DFT results

[r²SCAN+D3(BJ)] W2Mo2S3Se5 (space group Cm), -1% biaxial strain in the (100) plane (remark: doubtful): CBM effective mass = 0.54 m_e
[GFN1-xTB (tight binding)] SnSi7C8 (space group Pm): CBM effective mass = 0.59 m_e